* Si: the Si(001) surface with 1 C, 3 O and 2 H added, structure 61cb94: PBEsol ΔE vs. initial structure -5.01 eV